Task: estimate the DFT (PBEsol) result for SnAg2Ca(001) (Pmmn) (10.6 Å thick film).
Answer: surface energy 0.70 J/m2

Task: estimate the r2SCAN+rVV10 result for FeYF6(001) (Fm-3m) (8.2 Å thick film).
Answer: surface energy 0.64 J/m2

Task: estimate the PET-OMat-S (machine-learned potential) result for the (10-10) surface of Ni3Cu5In4 (P-3m1) (11.1 Å film).
Answer: surface energy 1.15 J/m2

Task: estimate the vdW-DF-C09 result for Ta2Ti3C4(001) (C2/m) (13.0 Å thick film) (remark: doubtful: it includes the strain energy of another functional's geometry).
Answer: surface energy 3.15 J/m2

Task: estimate the DFT (r2SCAN) result for the (0001) surface of Fe3Al (P63/mmc) (10.3 Å film).
Answer: surface energy 2.07 J/m2

Task: estimate the DFT (PBEsol) result for Mo2TaTi2(0001) (R-3m) (13.9 Å thick film).
Answer: surface energy 2.50 J/m2

Task: estimate the DFT (PBEsol) result for IrRuMnGe(110) (F-43m) (4.2 Å thick film).
Answer: surface energy 2.06 J/m2

Task: estimate the PET-MAD-S 1.6 (machine-learned potential) result for TaTi2Ge(110) (P4/mmm) (11.7 Å thick film).
Answer: surface energy 2.01 J/m2